First-principles data

Crystal  Symmetry  Case  Functional  Electron affinity [eV]
ZnLi2Si3(11-20) surface  P3m1  4.1 Å film  PBE  3.6